Computed values

With HSE06 on r²SCAN geometries, we obtain for an O atom (bonded to 1 In, 1 Ga and 2 Zn; to 1 In, 1 Ga and 1 Zn without the defect; 3.87 Å from the defect) at an O vacancy (charge +2; the missing O was bonded to 2 Ga and 2 Zn; nearest metals Ga at 2.1 Å, Zn at 2.2 Å, Zn at 2.3 Å, Ga at 2.3 Å and In at 3.4 Å) in a-InGaZnO₄ (cooling rate 3 K/ps) (remark: such values missed their lab check; a learned potential made the glass; the sign means little, as η is near 1) a ¹⁷O C_Q of -3.12 MHz.